Computed values

[r²SCAN] GaSrZn₂ in Amm2, orthorhombic: interband part of Im ε(ω) at a photon energy of 3 eV = 12, interband part of Im ε(ω) at a photon energy of 5 eV = 4.2
[r²SCAN+rVV10] CrCuSrTe₃ in Cmcm, orthorhombic: volume = 25.8 Å3/atom
[r²SCAN+U] Mg30CoAlO32 in P4/mmm: Al–O nearest-neighbor distance = 1.87 Å, Mg–O nearest-neighbor distance = 2.01 Å, Co–O nearest-neighbor distance = 2.18 Å
[r²SCAN] Al₂CaLa₃ in Pmc2₁, orthorhombic: plasma frequency = 1.82 eV, rms band velocity at the Fermi level = 2.01 ×10⁵ m/s, ρ0 × λ = 31.5 ×10⁻¹⁶ Ω m², minimum plasma frequency = 1.59 eV, largest principal plasma frequency = 2.13 eV, ρ × λ (best axis) = 23.0 ×10⁻¹⁶ Ω m²
[r²SCAN] Au₄Cu₅Ga in P1̄, triclinic: Au–Ga nearest-neighbor distance = 2.62 Å, Cu–Au nearest-neighbor distance = 2.64 Å, dNN(Cu–Cu) = 2.64 Å
[r²SCAN+rVV10] C13H14N2O4S2 in P21: E_hull = 219 meV/atom, cohesive energy = 4.82 eV per atom, ρ = 1.61 g cm⁻³
[r²SCAN] MnS₆Sc₃ in R3, rhombohedral: D(EF) = 0.41 per eV per atom
[HSE] K2Sn2Ge2O7 in P-3m1: computed minimum direct band gap = 4.06 eV, computed band gap in the presence of spin-orbit coupling = 3.30 eV, computed minimum direct band gap with spin-orbit coupling = 4.06 eV
[r²SCAN] AuPdYZn in R3m, rhombohedral: G-modulus = 31.3 GPa, tensile modulus = 84.7 GPa, Poisson's ratio ν = 0.35, ρ = 9.83 g cm⁻³, bulk modulus = 91.3 GPa, elastic anisotropy index Aᵁ = 0.70
[r²SCAN] Ag₅Sr₂Zn₅ in Pmmm, orthorhombic: number of electrons in occupied 4d states per Ag atom = 9.9, centre of gravity of the occupied Ag 4d states with respect to the Fermi energy = -5.19 eV, number of electrons in occupied 3d states per Zn atom = 10, centre of gravity of the occupied Zn 3d states with respect to the Fermi energy = -7.53 eV
[r²SCAN] C₂Ga₂NbTi₃ in P3m1, trigonal: interband part of Im ε(ω) at a photon energy of 3 eV = 15, interband part of Im ε(ω) at a photon energy of 5 eV = 13
[r²SCAN] Sc3NiIn in P63/mmc: unscreened intraband plasma energy = 2.39 eV, minimum unscreened plasma energy over polarizations = 1.99 eV, lowest plasmon energy = 12.04 eV, percentage of solar radiation absorbed by an opaque slab = 45 %, VLT (10 nm film) = 25 %, energy width ΔE of the hyperbolic window = 0.00 eV